Computed values

Calculations on the Va_P–C_P pair in zinc blende indium phosphide (charge +1, spin 1/2, about Cs symmetry, nucleus: In with 4 P at 2.55 to 2.60 Å, 8.4 Å from the atom with the most spin, mean of 2 alike) with HSE06 (remark: this charge is never the stable one) yield a ∫(ρ↑ − ρ↓) dV over the atom's Voronoi cell of 0.004 electrons, a local s-channel spin population (PAW-sphere projection) of 0.001 electrons, an integrated p spin density inside the atomic PAW sphere of 0.002 electrons and a d-orbital spin population in the atom's PAW sphere of 0.001 electrons.

Calculations on the Ti_Si–Al_Si pair in beta-silicon nitride (charge 0, spin 1/2, about C1 symmetry, nucleus: Ti with 4 N at 1.83 to 1.89 Å, part of the defect, 4.48 Å from the atom with the most spin) with r²SCAN on HSE06 geometries yield a ∫(ρ↑ − ρ↓) dV over the atom's Voronoi cell of -0.002 electrons.

With r²SCAN on HSE06 geometries, we obtain for the Lu_Hf–La_Hf pair in baddeleyite-type hafnium oxide (charge -1, spin 1/2, about C1 symmetry, nucleus: Hf with 7 O at 2.03 to 2.30 Å, 3.97 Å from the atom with the most spin) (remark: this charge is never the stable one) a ∫(ρ↑ − ρ↓) dV over the atom's Voronoi cell of 0.005 electrons.

Calculations on the C_i–Sc_Si pair in 4H-silicon carbide (4H polytype, charge -2, spin 1/2, on the quasi-cubic site of Si, about Cs symmetry, nucleus: Si with 4 C at 1.73 to 1.88 Å, 1.73 Å from the atom with the most spin, mean of 2 alike) with PBEsol on HSE06 geometries yield a ∫(ρ↑ − ρ↓) dV over the atom's Voronoi cell of 0.025 electrons.

Calculations on the Os_Zr defect in m-zirconia (charge +3, spin 1/2, about C1 symmetry, nucleus: Zr with 7 O at 2.04 to 2.30 Å, 3.48 Å from the atom with the most spin) with r²SCAN on HSE06 geometries yield a ∫(ρ↑ − ρ↓) dV over the atom's Voronoi cell of 0.006 electrons.

With DD-PBE0 on HSE06 geometries, we obtain for the H_i–Y_Ti pair in anatase titanium dioxide [I41/amd, No. 141] (charge +1, spin 1/2, about Cs symmetry, nucleus: Y with 6 O at 2.14 to 2.34 Å, part of the defect, 2.34 Å from the atom with the most spin) (remark: a lower, rearranged state exists) a ∫(ρ↑ − ρ↓) dV over the atom's Voronoi cell of -0.001 electrons.

With DD-PBE0 on HSE06 geometries, we obtain for the Va_Sn–Sb_Sn pair in rutile tin dioxide (charge -2, spin 1/2, about C1 symmetry, nucleus: Sn with 6 O at 2.04 to 2.09 Å, 3.98 Å from the atom with the most spin) (remark: not fully relaxed) a ∫(ρ↑ − ρ↓) dV over the atom's Voronoi cell of 0.000 electrons.

Calculations on the Fe_Hf defect in hafnon (hafnium silicate) (charge +1, spin 7/2, about C1 symmetry, nucleus: Si with 4 O at 1.60 to 1.66 Å, 3.32 Å from the atom with the most spin) with r²SCAN on HSE06 geometries yield a ∫(ρ↑ − ρ↓) dV over the atom's Voronoi cell of -0.011 electrons.